DFT results

1. InGaZnO4 in the amorphous state, O atom (bonded to 1 In, 1 Ga and 1 Zn; 1.81 Å from the defect) at interstitial H (charge -1; as a hydroxyl; nearest metals Ga at 2.6 Å, Zn at 2.6 Å, Zn at 2.7 Å, In at 3.0 Å and Ga at 3.2 Å): r2SCAN (remark: not checked against measurements; a learned potential made the glass; it may ionize in a larger cell; metals trap two of the electrons, and in HSE06 such forms are almost never as stable as charge +1; includes a lasting rearrangement of the glass; without the cell's charged background, about 0.2 eV higher per unit of positive charge; with the core hole its sign may differ) initial-state O 1s binding-energy shift (relative to its element's mean in the defect-free film) -0.12 eV, initial-state O 1s binding-energy shift (relative to the same atom without the defect) 0.27 eV